- Ti3CoZn2 (P4/mmm), (110) surface, 8.5 Å film: DFT-PBEsol net magnetization 0.09 Bohr magnetons per atom
- Sc2Zr2N3, (001) film, about 11 Å thick (on the ordered crystal's own axes), with Ti for the outermost Zr: DFT (r2SCAN) net magnetization 0.21 Bohr magnetons per atom
- MnBSi (P21/m), (010) surface, 5.7 Å film: DFT-PBEsol net magnetization 0.25 Bohr magnetons per atom
- FeB (Pnma), (001) surface, 4.0 Å film: WC net magnetization 0.96 Bohr magnetons per atom
- FeNi (110) (I4₁/amd), d_slab = 9.9 Å: DFT-PBEsol net magnetization 1.67 Bohr magnetons per atom
- InCo₃ (Pm3̄m): DFT-PBEsol net magnetization 0.99 Bohr magnetons per atom
- Cu₂In₂Co (Fmmm): DFT-PBEsol net magnetization 0.26 Bohr magnetons per atom
- MnCo4Pd (P2/m), (110) surface, 6.6 Å film: DFT-PBEsol net magnetization 1.83 Bohr magnetons per atom
- ZnNi₄ (101̄1) (R3̄m), d_slab = 8.6 Å: DFT-PBEsol net magnetization 0.38 Bohr magnetons per atom
- δ-Mn₂GeO₄: r2SCAN+rVV10 (remark: not the ground state) net magnetization 1.43 Bohr magnetons per atom
- LaCrAs2 (R-3m), (11-20) surface, 8.0 Å film: GAM net magnetization 0.77 Bohr magnetons per atom
- Pt₃V, (001)-cut slab, ~9 Å slab cut parallel to the {0001} planes of the hexagonal parent structure: DFT-PBEsol net magnetization 0.09 Bohr magnetons per atom
- PtUGe (100) (Imm2), d_slab = 4.3 Å: DFT (r2SCAN) net magnetization 0.98 Bohr magnetons per atom
- Mn₃B₂ (101) (P4/mbm), d_slab = 6.4 Å: HISS net magnetization 1.97 Bohr magnetons per atom
- NiMg₂O₃ (112̄0) (P3̄m1), d_slab = 8.9 Å: r2SCAN+rVV10 net magnetization 0.33 Bohr magnetons per atom
- Ni₃PdPtFe₅ (010) (Amm2), d_slab = 7.2 Å: hybrid DFT (HSE06) net magnetization 1.91 Bohr magnetons per atom
- BaAgCrTe3 (P21/m), (010) surface, 8.5 Å film: WC net magnetization 0.50 Bohr magnetons per atom
- IrCs₂Cl₄Br₂ (100) (I4/mmm), d_slab = 3.7 Å: hybrid DFT (HSE06) net magnetization 0.11 Bohr magnetons per atom
- PtCo₃Fe₃ (I4mm): EV93 net magnetization 1.97 Bohr magnetons per atom
- AgNiCo₃Nb (R3m): DFT-PBEsol net magnetization 0.38 Bohr magnetons per atom
- double perovskite NiMnIn₂O₆: DFT (r2SCAN) net magnetization 0.50 Bohr magnetons per atom
- Zr₃Fe₂Si₄, (010)-cut slab, thickness: approx. 8 Å, indexing: ordered cell, substitution: Co for outermost Fe: hybrid DFT (HSE06) net magnetization 0.39 Bohr magnetons per atom
- GaMnLa₃S₇ (P6₃): DFT-PBEsol (remark: not the ground state) net magnetization 0.42 Bohr magnetons per atom
- Ni₃PdCo₂ (C2/m): DFT-PBEsol net magnetization 0.95 Bohr magnetons per atom
- PuLa₂B₆C₃ (R3̄m): hybrid DFT (HSE06) (remark: not the ground state) net magnetization 0.41 Bohr magnetons per atom
- Rb2TiF5 (Immm), (010) surface, 9.5 Å film: hybrid DFT (HSE06) net magnetization 0.12 Bohr magnetons per atom
- CrIn2S4 (Imma): DFT-PBEsol net magnetization 0.46 Bohr magnetons per atom
- CaMnF6 (C2/m), (010) surface, 8.6 Å film: vdW-DF-cx net magnetization 0.38 Bohr magnetons per atom
- InZnCo₄Mn₂ (P4/mmm): DFT (LDA) net magnetization 0.93 Bohr magnetons per atom
- CuGd₃O₆ (110) (P1̄), d_slab = 5.9 Å: DFT (r2SCAN) net magnetization 2.10 Bohr magnetons per atom
- Ni₂Pt (010) (Cmcm), d_slab = 11.0 Å: DFT-PBEsol net magnetization 0.62 Bohr magnetons per atom
- Ni₂Fe₇, (0001)-cut slab, ~7 Å slab cut parallel to {111} of the cubic parent structure, with Co occupying the outermost Fe sites: hybrid DFT (HSE06) net magnetization 2.32 Bohr magnetons per atom